Simulation summary

Ta5As4 (space group I4/m) by r2SCAN meta-GGA → highest phonon energy 32 meV